DFT results

Crystal	Case	Functional	Remark	Length of the O–Si bond [Å]	d(O–Mo_ads) [Å]
α-cristobalite SiO2(101) surface with 4.9 single silanol groups per nm²	surface O atom (bonded to Si, and to Mo of the adsorbate; 0.2 Å below the adsorbate-free surface's top heavy atom) beside the adsorbed product of the step O-Mo(NtBu)2(NMe2)* + H2O → O-Mo(NtBu)(NHtBu)(NMe2)(OH)* (earlier: Mo(NtBu)2(NMe2)2 binds at O-H and loses NMe2 as HNMe2), surface concentration Γ = 0.61 nm⁻²	r2SCAN+rVV10	the product may have lower forms	1.61	1.96